DFT results

K2Ag4Co2O5 (P21/c) by PBE+U => energy of formation -0.81 eV/atom
Rb₆FeO₄ (rubidium iron oxide) (P6₃mc) by PBE+U => energy of formation -1.28 eV/atom
YAl₃N₄ (yttrium aluminum nitride) (Pm) by rSCAN (remark: doubtful: it includes the strain energy of another functional's geometry) => energy of formation -1.50 eV/atom
ordered Sn₀.₂₅Ge₀.₁₂₅Si₀.₆₂₅ (Cmm2) by LDA => energy of formation 0.10 eV/atom
Fe₃O₆Te (R3) by LDA (remark: doubtful: it includes the strain energy of another functional's geometry) => energy of formation -1.31 eV/atom
ordered Ga₀.₅Al₁.₅O₃ (R3̄), R3̄ atomic arrangement with 50% mixed pairs by PBEsol => energy of formation -2.84 eV/atom
HfTiNbN₃ (hafnium titanium niobium nitride) (P3̄m1), P3̄m1 atomic arrangement with 33% mixed pairs by PET-OMat-S (machine-learned potential) => energy of formation -1.51 eV/atom
ordered Sr₀.₅Ca₀.₅PbSe₃ (I4̄2m) by MACE-MPA-0 (machine-learned potential) => energy of formation -0.83 eV/atom
ordered Ga₀.₅Al₀.₅P₀.₂₅Sb₀.₇₅ (R3m) by PBEsol => energy of formation -0.13 eV/atom
ScCd₂VO₆ (scandium cadmium vanadium oxide) (Cmc2₁) by PBE+U => energy of formation -2.37 eV/atom
ordered Al₀.₅Ga₀.₅BAs₂ (P4̄2m) by LDA => energy of formation -0.02 eV/atom
NaAl₂NbO₆ (sodium aluminum niobium oxide) (P4mm) by PBE => energy of formation -2.31 eV/atom
Cd2TiSiO6 (Fm-3m) by LDA (remark: doubtful: it includes the strain energy of another functional's geometry) => energy of formation -2.38 eV/atom
Sr2ZrTiO6 (P4/mmm) by LAK (remark: doubtful: it includes the strain energy of another functional's geometry) => energy of formation -3.54 eV/atom
CN₃Ta₂W₂ (P3m1) by PBE => energy of formation -0.44 eV/atom
Fe3Co2Pt (P4/mmm) by optB88-vdW (remark: doubtful: it includes the strain energy of another functional's geometry) => energy of formation -0.06 eV/atom
intermetallic TaW₂Co₈Ni (Pmm2) by r²SCAN (remark: doubtful: it includes the strain energy of another functional's geometry) => energy of formation 0.03 eV/atom
ordered AlP₀.₄As₀.₆ (R3m) by PET-OMat-S (machine-learned potential) => energy of formation -0.53 eV/atom
rocksalt CTa by LDA => energy of formation -0.74 eV/atom; vs observed: formation enthalpy -140 kJ/mol (fcc metal sublattice, 298 K)
ordered HgSnS₀.₅Te₁.₅ (Pmmm) by PBEsol => energy of formation -0.21 eV/atom
Mg₄CuO₅ (magnesium copper oxide) (I4/m) by PBE => energy of formation -2.21 eV/atom
Y₂Sc₂InN₅ (yttrium scandium indium nitride) (P1), P1 atomic arrangement with 63% mixed pairs by LDA (remark: doubtful: it includes the strain energy of another functional's geometry) => energy of formation -1.70 eV/atom
pyrite-type OsS2 (Pa-3) by PBE (remark: doubtful: it includes the strain energy of another functional's geometry) => energy of formation -0.38 eV/atom; vs observed: formation enthalpy -34.9 kcal/mol, or -0.504 eV/atom (298 K)
B1 INa by r²SCAN+D4 => energy of formation -1.66 eV/atom; vs observed: formation enthalpy -287.8 kJ/mol, or -1.491 eV/atom (298 K)